Simulation summary

- Y$_{3}$CuGeSe$_{7}$ (space group P6$_{3}$): r2SCAN + SOC intrinsic electron or hole concentration at 900 K 2.1e+16 per cm³